## RbLuSe2 in P6_3/mmc
r2SCAN+rVV10 results
hole effective mass in the ab plane: 0.52 m_e

## C8H16Cu4I4S4 in P4/n
r2SCAN+rVV10 results
hole effective mass in the ab plane: 6.8 m_e
hole mass parallel to the c-axis: 1.3 m_e

## C7H7LaN2O8 in P-1
r2SCAN+rVV10 results
m*_h (12° off [111]): 17 m_e
m*_h (21° off [1−1−1]): 30 m_e

## RbNaZn2Sb2 in P-3m1
r2SCAN+rVV10 results
hole effective mass in the ab plane: 0.24 m_e
hole mass parallel to the c-axis: 4.4 m_e

## Ag5Mn2F12 in C2/m
r2SCAN+U results
b-axis hole effective mass: 1.4 m_e
hole effective mass along [100]: 2.5 m_e

## CuS2O6F2 in P-1
r2SCAN+rVV10 results
hole effective mass at 2° from the b axis: 3.7 m_e

## La4Te3S4 in C2/m
r2SCAN+rVV10 results
m*_h (4° off [10−1]): 0.51 m_e
m*_h (4° off [101]): 1.1 m_e
b-axis hole effective mass: 5.5 m_e

## CsKPo in P4/nmm
r2SCAN+rVV10 results
hole effective mass in the ab plane: 1.4 m_e
hole mass parallel to the c-axis: 18 m_e

## La3NbO4S3 in Pna2_1
DFT-r2SCAN results
b-axis hole effective mass: 1.9 m_e
hole effective mass along [100]: 3.2 m_e
hole mass parallel to the c-axis: 3.2 m_e

## CsRb2AlBi2 in Ibam
r2SCAN+rVV10 results
hole effective mass along [100]: 0.53 m_e
hole mass parallel to the c-axis: 0.62 m_e
b-axis hole effective mass: 9.6 m_e

## Ca5MnN5 in Pbcm
DFT-r2SCAN results
hole effective mass along [100]: 4.9 m_e
hole mass parallel to the c-axis: 7.7 m_e

## Sr3Si2As4 in C2/c
r2SCAN+rVV10 results
effective mass of holes at 9° to the c-axis: 0.31 m_e
effective mass of holes at 9° to the bc-plane normal: 1.4 m_e
b-axis hole effective mass: 2.3 m_e

## C12H13F3N2O4 in P2_1
r2SCAN+rVV10 results
m_h* (15° from a): 11 m_e
b-axis hole effective mass: 13 m_e
m_h* (15° from c*): 19 m_e

## Ca4NdO(BO3)3 in Cm
DFT-r2SCAN results
b-axis hole effective mass: 2.0 m_e
m*_h (17° off [101]): 2.3 m_e
m*_h (26° off [10−1]): 8.7 m_e

## KLaVS4 in P-1
r2SCAN+rVV10 results
m*_h (20° off [110]): 3.0 m_e
m*_h (21° off [1−10]): 3.6 m_e
m_h* (3° from c*): 15 m_e

## Ra2Al2O5 in Ima2
DFT-r2SCAN results
hole mass parallel to the c-axis: 2.5 m_e
b-axis hole effective mass: 2.5 m_e
hole effective mass along [100]: 5.2 m_e

## Y(SH)S in P21/m
DFT-r2SCAN results
hole mass parallel to the c-axis: 0.41 m_e
effective hole mass m_h along the reciprocal axis a*: 1.0 m_e
b-axis hole effective mass: 2.4 m_e

## Mn2GeSe4 in I-42m
r2SCAN+rVV10 results
hole effective mass in the ab plane: 2.9 m_e
hole mass parallel to the c-axis: 4.1 m_e

## Sr3HfGe2O9 in P-3m1
DFT-r2SCAN results
hole effective mass in the ab plane: 1.9 m_e
hole mass parallel to the c-axis: 2.0 m_e

## PSe in C2/m
r2SCAN+rVV10 results
m_h* (19° from c*): 0.47 m_e
b-axis hole effective mass: 0.79 m_e
m_h* (19° from a): 1.5 m_e

## YCuSe2 in P3m1
DFT-r2SCAN results
hole effective mass in the ab plane: 0.48 m_e
hole mass parallel to the c-axis: 1.0 m_e

## WTe2 in P-6m2
r2SCAN+rVV10 results
hole effective mass in the ab plane: 0.51 m_e
hole mass parallel to the c-axis: 4.3 m_e

## Li2TcI6 in R-3
r2SCAN+rVV10 results
hole effective mass in the ab plane: 2.7 m_e
hole mass parallel to the c-axis: 0.64 m_e

## Li2ErSbS4 in P2/m
DFT-r2SCAN results
effective mass of holes at 13° to the c-axis: 0.19 m_e
effective mass of holes at 13° to the bc-plane normal: 0.72 m_e
b-axis hole effective mass: 0.98 m_e